Simulation summary

We ran r²SCAN on CrMnRuGe (No. 119) and found that its states at the Fermi level per eV per atom of its element (Cr 3d) is 0.52, its states at the Fermi level per eV per atom of its element (Mn 3d) is 0.24, its states at the Fermi level per eV per atom of its element (Ru 4d) is 0.47, its states at the Fermi level per eV per atom of its element (Ge 4s) is 0.021 and its states at the Fermi level per eV per atom of its element (Ge 4p) is 0.15.